Computed values

With HSE06 hybrid DFT, we obtain for CeOF (P4/nmm) a calculated smallest direct gap of 3.93 eV. Calculations on Ca3As4 (P21/c) with r2SCAN meta-GGA yield a V/N of 25 Å³ per atom. Calculations on LiLa2AsO6 (R-3) with an optimally tuned hybrid with spin-orbit coupling yield a calculated band gap Eg of 6.5 eV. Calculations on Co2Na4Ge3O10 (C2/m) with r²SCAN+U yield a net magnetic moment μ of 0.0 μB/atom.